Crystal; System; Method; Remark; E_B(Zn 2p3/2) − E_B(substrate Zn 2p3/2) [eV]; Initial-state contribution to the Zn 2p3/2 core-level shift relative to the substrate peak [eV]
hydroxylated wurtzite ZnO(0001), with 5.6 bridging OH per nm²; "surface Zn atom (bonded to 4 O; 1.3 Å below the adsorbate-free surface's top heavy atom; one of 2 alike) beside the adsorbed product of the step O-H* + InCp → O-In* + CpH, coverage 0.92 per nm²"; r2SCAN ΔSCF on r2SCAN+rVV10 geometries; "its lab check passed, but had no case like this; the slab has an unscreened polarization field; the slab's own field lowers the top's lines by roughly 0.2 eV against the substrate's; the product may have lower forms"; 0.36; 0.31